Measurements on In0.5Ga0.5As (alloy, F-43m) find a band gap of 0.81 eV.
Q: What does HSE06 give for ordered In0.5Ga0.5As (No. 156)?
A: The theoretical direct band gap is 0.471 eV.

Q: What does SevenNet-0 (machine-learned potential) give for PtAuSn8 (No. 21)?
A: The modulus of rigidity (Hill average) is 8.61 GPa and the Hill Young's modulus E_H is 24.51 GPa.

Q: What does LDA give for a neutral Si-on-Ge antisite in GeSiN2O (P1) (30-atom cell, from the pure elements) (remark: doubtful: it includes the strain energy of another functional's geometry)?
A: The E_f is -2.73 eV.

Q: What does PBE give for the (001) surface of V4GaS8 (F-43m) (4.9 Å film)?
A: The CBM depth below vacuum is 5.10 eV.

Q: What does SevenNet-0 (machine-learned potential) give for the Vac_Ti^0 defect (10-fold site) in ordered Zr0.25Ti0.75Si2 (No. 21) (relative to the pure elements, supercell of 36 atoms)?
A: The E_f is 3.11 eV.

Task: estimate the PBEsol result for the Se_Sb^0 defect in NaSbSeTe (No. 160) (28-atom supercell).
Answer: average outward breathing displacement of the defect's nearest neighbours 0.074 angstrom and maximum host-atom displacement Δr_max 0.186 angstrom

Q: What does PET-OMAD-S (machine-learned potential) give for the (100) face of SnSi2 (No. 119) (film thickness: 4.1 Å, termination: H)?
A: The excess energy per unit surface area vs. the bulk and free H2 molecules is 0.222 J/m².

Task: estimate the r2SCAN result for the Pb_Sc defect (next to 2 Se and 4 Te) in Ge2Sc2SeTe4 (No. 8) (substituted fraction x = 1/8).
Answer: energy of substitution 2.72 eV

Q: What does PBE+D3(BJ) give for the I_Te defect (site 3 of 3) in ordered La2S1.5Te1.5 (No. 8) (substituted fraction x = 1/9) (remark: doubtful: the moment doesn't fit the electron count, so bands are partly filled on this k-mesh)?
A: The net spin magnetization integrated over the cell is 0.578 μB and the maximum local spin moment is 0.025 μB.

Q: What does r2SCAN give for the (11-20) face of CoAuTl2Al2 (No. 166) (4.2 Å thin film) (remark: doubtful: it includes the strain energy of another functional's geometry)?
A: The surface energy is 0.93 J/m².

Q: What does LDA give for the (11-20) face of ordered Ta0.5Nb0.5N (No. 187) (8.9 Å thin film)?
A: The N(E) within ~0.2 eV of E_F is 0.389 states/eV per atom.

Task: estimate the PET-OMat-S (machine-learned potential) result for the (001) face of Ta2VC3 (No. 71) (4.6 Å thin film).
Answer: surface energy 3.09 J/m²

Q: What does LDA give for the Vac_Pt^0 defect in CdI2-type PtSe2 (supercell size: 27 atoms, chemical potential limit: Pt-rich) (remark: doubtful: it includes the strain energy of another functional's geometry)?
A: The E_f is 2.27 eV.

Task: estimate the r2SCAN result for the O_i^0 defect in ordered Sc0.75Al0.25N (No. 221) (32-atom supercell).
Answer: net spin magnetization integrated over the cell 2 μB and maximum local spin moment 0.378 μB

Task: estimate the PBEsol result for ordered InAl0.5Ga0.5S3 (No. 146).
Answer: formation enthalpy -0.71 eV per atom

Task: estimate the r2SCAN result for ordered PdTe0.25Se0.25S1.5 (No. 1) (remark: doubtful: it includes the strain energy of another functional's geometry).
Answer: enthalpy of mixing ΔH_mix from the Pc end members Pd2SeS3 and Pd2TeS3 -5.352 meV/atom

Task: estimate the PBE+D3(BJ) result for the (100) face of ordered Ge0.5Si0.5O2 (No. 113) (8.7 Å thin film).
Answer: CBM depth below vacuum 5.48 eV

Task: estimate the PBEsol result for P substituting for O (next to 2 Mg and 4 Zn) in MgZn3O4 (Pm-3m) (1 in 16).
Answer: energy of substitution 6.48 eV

Q: What does r2SCAN give for the Vac_Si^0 defect (site 2 of 3) in ordered PtNi3Ge0.5Si1.5 (No. 6) (24-atom supercell) (remark: doubtful: the average over energy may be far from the value at the Fermi level itself, and can even change the other way)?
A: The N(E) within ~0.4 eV of E_F is 0.440 states/eV per atom.

Task: estimate the PBEsol result for the (100) surface of TaSiAs (P4/nmm) (5.2 Å film).
Answer: N(E) within ~0.2 eV of E_F 0.811 states/eV per atom

Q: What does PBE give for ordered CrW0.5Mo0.5N2 (No. 156)?
A: The N(E) within ~0.4 eV of E_F is 0.595 states/eV per atom.

Measurements on Pd (fcc, Fm-3m) find a mean surface energy of 2.1 J/m².
Q: What does PBEsol give for the (0001) surface of hcp Pd (P63/mmc) (11.4 Å film)?
A: The surface energy is 1.60 J/m².

When Y2O3 (Ia-3) is measured, the formation enthalpy is -1900 kJ/mol (298 K).
Task: estimate the r2SCAN result for Y2O3 (No. 167) (remark: doubtful: it includes the strain energy of another functional's geometry).
Answer: formation enthalpy -3.89 eV per atom

Task: estimate the r2SCAN result for GdCoNi4 (No. 65) (remark: doubtful: it includes the strain energy of another functional's geometry).
Answer: formation enthalpy -0.21 eV per atom